Computed values

crystal	symmetry	theory	volume [Å³ per atom]
InGaSe2	Cm	rev-vdW-DF2	25.2